First-principles data

amorphous SiO2 surface with an OH density of 4.1 nm⁻², reaction MoF6 → MoF5* + F* at a full inhibitor layer of trimethoxy(propyl)silane (bound by Si(nPr)(OMe)3 + H* → SiC5H13O2* + CH4O; 2.8 per nm²), cell footprint 1.45 nm², gas pressure set to 10 Pa | transition-state theory on rev-vdW-DF2//r2SCAN+rVV10 (remark: not checked against measurements; an inhibitor lifts off the surface, over an unknown barrier; an unconfirmed saddle; includes a rearrangement of the surface; one patch of a glass that a learned potential made; the slab has a lower form; with estimated vibrations) | decadic logarithm of the rate coefficient in s⁻¹ for reaction out of the adsorbed state at 400 °C: -0.5